| Crystal | Space group | Theory | Result |
|---|---|---|---|
| La-Au-Sn-Bi compound La2Au4SnBi | P-3m1 | r2SCAN | N(EF) including spin-orbit coupling 0.38 per eV per atom |
| Ca-Pt-Au compound Ca2Pt2Au | Immm | r2SCAN | N(EF) including spin-orbit coupling 0.32 per eV per atom |
| Ca-Ir-Pt compound Ca8IrPt2 | Cm | r2SCAN | N(EF) including spin-orbit coupling 0.43 per eV per atom; cohesive energy per atom with spin-orbit coupling (SOC) 3.51 eV/atom |
| thallium scandium protactinium telluride (Tl3ScPa2Te6) | C2/m | r²SCAN+rVV10 | N(EF) including spin-orbit coupling 0.57 per eV per atom |
| Mg-Pd-Au compound Mg4PdAu2 | R-3m | r2SCAN | N(EF) including spin-orbit coupling 0.33 per eV per atom |
| Ca-Y-Pt compound Ca2YPt9 | R-3m | r2SCAN | N(EF) including spin-orbit coupling 0.57 per eV per atom; cohesive energy per atom with spin-orbit coupling (SOC) 5.40 eV/atom |
| Mn-Au-Zn compound MnAu3Zn4 | I4/mmm | r2SCAN | N(EF) including spin-orbit coupling 0.23 per eV per atom |
| AsBi2Hf4P | P-3m1 | r2SCAN | N(EF) including spin-orbit coupling 0.24 per eV per atom |
| CrPt8 | I4/mmm | r2SCAN | N(EF) including spin-orbit coupling 1.44 per eV per atom; cohesive energy per atom with spin-orbit coupling (SOC) 5.12 eV/atom |
| La-Pt-In compound La3PtIn11 | P4/mmm | r2SCAN | N(EF) including spin-orbit coupling 0.42 per eV per atom |
| AuCNZr3 | P-3m1 | r2SCAN | N(EF) including spin-orbit coupling 0.32 per eV per atom |
| manganese hafnium nitride (MnHf4N5) | I4/m | r2SCAN | N(EF) including spin-orbit coupling 0.19 per eV per atom; cohesive energy per atom with spin-orbit coupling (SOC) 6.80 eV/atom |